| crystal | symmetry | expt. | functional | remark | calculated bandgap [eV] |
|---|---|---|---|---|---|
| beta-B2O3 | Cmc21 | B2O3 (amorphous): optical gap = 7.2 eV (UV absorption edge) | r2SCAN meta-GGA | - | 9.36 |
| BiSbS3 | Pnma | - | HSE06 hybrid DFT | - | 1.71 |
| cesium cadmium bromide Cs2CdBr6 | P2/m | - | DD-r2SCANH with spin-orbit coupling | - | 3.44 |
| TlInBr4Cl2 | C2 | - | HSE06 with spin-orbit coupling | - | 2.60 |
| intermetallic Rh3In6Sn | R-3m | - | r2SCAN meta-GGA | - | 0.00 |
| Tm2TeS2 | Immm | - | HSE06 hybrid DFT | 4f levels left out | 2.44 |
| YBi3(AsO4)4 | P-4 | - | r2SCAN meta-GGA | - | 3.88 |
| CaLaS2F | P4/nmm | - | HSE06 hybrid DFT | - | 2.21 |
| gold titanium telluride Au4TiTe4 | P-43m | - | HSE06 hybrid DFT | - | 1.10 |
| cesium zirconium fluoride Cs2ZrF6 | P-3m1 | - | HSE06 hybrid DFT | - | 9.22 |
| lead platinum sulfide PbPtS3 | Pnma | - | r2SCAN meta-GGA | - | 0.52 |
| Mo8B4H | P-42m | - | r2SCAN meta-GGA | - | 0.00 |
| L12 ScPt3 | - | - | r2SCAN+rVV10 | - | 0.00 |
| strontium beryllium bromide Sr2BeBr6 | C2 | - | r2SCAN+rVV10 | - | 4.72 |
| LuInO3 | R-3 | - | r2SCAN meta-GGA | - | 3.28 |
| ZrNF | P4/nmm | - | r2SCAN+D4 | - | 2.57 |
| lead platinum iodide Pb7PtI16 | P-1 | - | HSE06 hybrid DFT | - | 2.27 |
| lithium uranium nitride LiUN2 | I41/amd | - | r2SCAN meta-GGA | - | 0.56 |
| magnesium cadmium telluride MgCdTe2 | R3m | - | HSE06 hybrid DFT | - | 2.16 |
| CuP4Se3Cl | P21/c | - | r2SCAN+rVV10 | - | 1.67 |
| actinium copper germanide AcCuGe | P63/mmc | - | r2SCAN meta-GGA | - | 0.00 |
| Li2SiO3 | Cmc21 | - | DFT (PBEsol) | - | 5.18 |
| Cu2SO4 | Fddd | - | r2SCAN meta-GGA | - | 1.66 |
| rhombohedral CsGeCl3 | R3m | - | an optimally tuned hybrid with spin-orbit coupling | - | 3.34 |
| tetragonal BiOCl | P4/nmm | band gap = 3.22 eV | HSE06 hybrid DFT | - | 3.57 |
| intermetallic Th2Ru2Pb | Cmmm | - | r2SCAN meta-GGA | - | 0.00 |
| actinium indium germanide AcInGe | Imma | - | r2SCAN meta-GGA | - | 0.00 |
| Ta2In2C | R-3m | - | r2SCAN meta-GGA | - | 0.00 |
| PtRhO2N | P21/c | - | r2SCAN meta-GGA | - | 0.76 |
| Sr4Zn2SiSb3 | Cm | - | DFT (PBEsol) | - | 0.00 |
| lanthanum indium telluride LaInTe2 | R-3m | - | HSE06 hybrid DFT | - | 0.60 |
| strontium tin sulfide Sr3SnS | Pnma | - | HSE06 hybrid DFT | - | 1.16 |